Pt2Al [Pnma], Cd substituting for Al, 1 in 8
functional: PBEsol
substitution energy: 2.2 eV

Fe4Te3SeS4 [Cm]
functional: r2SCAN
theoretical density: 6.554 g/cm3
mean NN distance: 2.328 angstrom
a: 9.954 angstrom
lattice constant b: 7.154 angstrom
c-axis lattice parameter: 7.223 angstrom
cell angle beta (conventional cell): 126.7 degrees

Zr3Ta3NiGe2 [P-62m]
functional: r²SCAN+rVV10
remark: doubtful: it includes the strain energy of another functional's geometry
formation energy: -0.4 eV atom⁻¹

YHOS [P21/m], (010)-oriented surface, 9.7 Å thick film
functional: HISS
computed smallest valence-to-conduction band gap at the same k-point: 4.513 eV

vacancy-ordered double perovskite K2OsBr6, S incorporated on the Br sublattice, with 16.7% sulfur
functional: PBEsol
reflectance at 589 nm: 20.20 %
index of refraction n for 589 nm light: 1.832
index of refraction n for 193 nm light: 1.863
extinction coefficient k at 193 nm: 0.742

Rb2LiAsO4 [Cmc21]
functional: DSH
computed widest band gap in the vicinity of the Fermi level: 8.369 eV
computed energy of the lowest unoccupied state relative to the highest occupied state: 8.369 eV

stannite-type Cu2ZnGeS4, Ti incorporated on the Cu sublattice, 1-in-10 replacement
functional: PBEsol
computed energy of the lowest unoccupied state relative to the highest occupied state: 0.000 eV

Pd6AuZn2 [Fmmm]
functional: vdW-DF3-opt1
density of states within about 0.2 eV of the Fermi energy: 0.560 states/eV per atom